First-principles data

Rb6HgSe4 (rubidium mercury selenide) (P63mc, No. 186) by DFT (r2SCAN) => r2SCAN electronic dielectric constant 3.89